Simulation summary

Q: What does r²SCAN give for an O atom (bonded to 2 In and 2 Zn; 3.78 Å from the defect) at an O vacancy holding one H (charge +1; as H on metal; the missing O was bonded to 1 In, 1 Ga and 1 Zn; nearest metals Ga at 2.0 Å, In at 2.3 Å, Zn at 2.5 Å, Ga at 2.8 Å and Ga at 3.2 Å) in amorphous InGaZnO4 (remark: not checked against measurements; a learned potential made the glass; without the cell's charged background, about 0.2 eV higher per unit of positive charge; with the core hole its sign may differ)?
A: The initial-state O 1s core-level shift (CLS) from the mean O binding energy in the defect-free film is 0.33 eV and the ΔE<sub>B</sub>(O 1s, initial state) with respect to the same site in the defect-free cell is 0.19 eV.